Calculations on an As vacancy near the heterointerface of Al0.25Ga0.75As grown pseudomorphically on GaAs(001) (z = 7.8 Å into Al0.25Ga0.75As, with z = 0 at interface 2, site surrounded by 1 Al and 3 Ga nearest neighbours) with DFT-HSE06 (remark: one site in one model; a metastable level; this method missed its lab check) yield an ε_vert(+1→0) − E_VBM(GaAs) of 1.12 eV, a structural relaxation energy after vertical charging, q = +1 to q = 0 of 0.45 eV, an ε_vert(0→+1) − E_VBM(GaAs) of 0.23 eV, a structural relaxation energy after vertical charging, q = 0 to q = +1 of 0.44 eV and an offset ΔQ of the potential energy minima in the configuration coordinate diagram, +1/0 of 8.0 amu^½ Å.